{"compound": "PtSBr", "space_group": "C2/m", "method": "HSE06+D3", "theoretical least direct gap [eV]": 2.41, "density [g/cm³]": 7.63, "energy above competing phases [meV/atom]": 72}
{"compound": "UOs2BeSi", "space_group": "P4/nmm", "method": "r2SCAN meta-GGA", "volume [Å³ per atom]": 15.5}
{"compound": "Rb(ClO4)Ne", "space_group": "F-43m", "method": "DD-r2SCANH with spin-orbit coupling", "excess of the least direct gap over the band gap by DD-r2SCANH [eV]": 0.00}
{"compound": "matlockite-type BaBrF", "space_group": "P4/nmm", "method": "PBE0", "magnetic moment [μB per atom]": 0.00}
{"compound": "PtIrF8", "space_group": "C2", "method": "r2SCAN meta-GGA", "density [g/cm³]": 7.03, "energy above competing phases [meV/atom]": 0, "cohesive energy [eV/atom]": 3.49}
{"compound": "NaGeReO6", "space_group": "P312", "method": "r2SCAN meta-GGA", "magnetic moment [μB per atom]": 0.00}
{"compound": "Cs2Ni3Se4", "space_group": "Fmmm", "method": "r2SCAN+rVV10", "volume [Å³ per atom]": 26.0}
{"compound": "RbMoS2", "space_group": "P-1", "method": "r2SCAN+rVV10", "bulk modulus [GPa]": 78}
{"compound": "TlRa2Br5", "space_group": "I4/mcm", "method": "r2SCAN+rVV10", "magnetic moment [μB per atom]": 0.00}
{"compound": "NaPbNbTcO6", "space_group": "P1", "method": "r2SCAN+rVV10", "theoretical least direct gap [eV]": 0.94}
{"compound": "CaZnMn2O4", "space_group": "Cmmm", "method": "PBE+U", "volume [Å³ per atom]": 11.7}
{"compound": "CaBeO2", "space_group": "I-42d", "method": "r2SCAN meta-GGA", "volume [Å³ per atom]": 10.1}
{"compound": "K3NdIr2O9", "space_group": "P63/mmc", "method": "r2SCAN meta-GGA", "remark": "4f levels left out", "theoretical least direct gap [eV]": 0.87}
{"compound": "Y2HfWO8", "space_group": "C2", "method": "r2SCANh", "volume [Å³ per atom]": 12.3}
{"compound": "RbCaRh4SiP3", "space_group": "I4/mmm", "method": "r2SCAN meta-GGA", "formation energy [eV per atom]": -0.93}
{"compound": "KSc3O5", "space_group": "R32", "method": "GGA-PBE", "volume [Å³ per atom]": 13.6}
{"compound": "SrAg2Si2", "space_group": "I4/mmm", "method": "r2SCAN meta-GGA", "formation energy [eV per atom]": -0.31}
{"compound": "NiMo2O7", "space_group": "C2/c", "method": "r2SCAN meta-GGA", "formation energy [eV per atom]": -1.92}
{"compound": "Zn3As2 (zinc arsenide)", "space_group": "P4_2/nmc", "method": "DD-r2SCANH with spin-orbit coupling", "excess of the least direct gap over the band gap by DD-r2SCANH [eV]": 0.00}
{"compound": "Ca2ZnSb2", "space_group": "Ibam", "method": "GGA-PBE", "formation energy [eV per atom]": -0.79}
{"compound": "NaW2O6", "space_group": "Fm-3m", "method": "r2SCAN meta-GGA", "density [g/cm³]": 7.18, "energy above competing phases [meV/atom]": 2, "cohesive energy [eV/atom]": 6.12, "states at Fermi level [per eV per atom]": 0.15}
{"compound": "CuFe2F8", "space_group": "C2/m", "method": "r2SCAN+U", "formation energy [eV per atom]": -2.35}
{"compound": "KF3", "space_group": "Im-3", "method": "GGA-PBE", "magnetic moment [μB per atom]": 0.50}
{"compound": "RbKLaNbO5", "space_group": "P4/nmm", "method": "HSE06 hybrid DFT", "magnetic moment [μB per atom]": 0.00}